Calculated properties

formula & symmetry & case & functional & result & measured \\
\hline
Co$_3$Cu & R$\bar{3}$m & - & r²SCAN & length of lattice vector a 2.479 Å; cell length c 24.70 Å; density 9.108 g/cc; mean nearest-neighbour distance 2.470 Å; shortest interatomic distance 2.467 Å & - \\
BaMgPdAl & R3m & - & r²SCAN & length of lattice vector a 4.521 Å; cell length c 18.53 Å & - \\
cubic hafnium pyrovanadate & Pa$\bar{3}$ & Ge-for-O substitution ($\mathrm{Ge_{O}}$) (next to 2 V), sublattice concentration 1/28 & HSE06 & length of lattice vector a 8.885 Å; average nearest-neighbor distance at the 2-coordinate dopant site 2.319 Å; ΔV$_{atom}$/V$_{atom}$ 0.669 % & - \\
Ti3Nb2W2N7 & P3m1 & Ta substituting for Nb (site 1 of 2), 25% Ta & r²SCAN & length of lattice vector a 2.889 Å; cell length c 19.66 Å; average nearest-neighbor distance at the 6-coordinate dopant site 2.210 Å; ΔV$_{atom}$/V$_{atom}$ -0.037 % & - \\
YInO$_3$ (yttrium indium oxide) & P6$_3$cm & Mo-for-In substitution (MoIn), sublattice concentration 1/6 & HSE06 & length of lattice vector a 6.271 Å; cell length c 12.21 Å; average nearest-neighbor distance at the 5-coordinate dopant site 1.943 Å; ΔV$_{atom}$/V$_{atom}$ -0.977 % & - \\
Nb$_2$MoGa$_2$ & P4/mbm & - & r²SCAN & length of lattice vector a 6.761 Å; cell length c 3.533 Å & - \\
nevskite (BiSe) & P-3m1 & - & r²SCAN+rVV10 & length of lattice vector a 4.220 Å; cell length c 23.39 Å & a = 5.99 Å (298 K) \\
CuAu-ordered copper indium sulfide & - & Pt-for-In substitution (PtIn), sublattice concentration 1/8 & r²SCAN & length of lattice vector a 3.882 Å; cell length c 5.531 Å; average nearest-neighbor distance at the 4-coordinate dopant site 2.369 Å; ΔV$_{atom}$/V$_{atom}$ -1.750 % & - \\
Ga2Al4AsSb5 & P3m1 & Pb substituting for Al (site 2 of 4), 1 in 16 & r²SCAN & length of lattice vector a 4.324 Å; cell length c 21.18 Å; average nearest-neighbor distance at the 4-coordinate dopant site 2.906 Å; ΔV$_{atom}$/V$_{atom}$ 1.585 % & - \\
NbNi$_3$Se$_4$ & P$\bar{4}$3m & Cu-for-Ni substitution (CuNi), sublattice concentration 1/12 & r²SCAN & length of lattice vector a 5.529 Å; average nearest-neighbor distance at the 4-coordinate dopant site 2.472 Å; ΔV$_{atom}$/V$_{atom}$ 0.598 % & - \\
SrPtGa & P6$_3$/mmc & Hg-for-Ga substitution (HgGa), sublattice concentration 1/8 & r²SCAN & length of lattice vector a 4.385 Å; cell length c 8.741 Å; average nearest-neighbor distance at the 3-coordinate dopant site 2.726 Å; ΔV$_{atom}$/V$_{atom}$ 0.467 % & - \\
ordered Ta$_{1.5}$Nb$_{0.5}$O$_5$ & Cm & N-for-O substitution (NO) (site 8 of 8), 5% N doping & r²SCAN & length of lattice vector a 7.675 Å; b lattice parameter 7.733 Å; cell length c 6.854 Å; average nearest-neighbor distance at the 2-coordinate dopant site 1.950 Å; ΔV$_{atom}$/V$_{atom}$ 0.606 % & - \\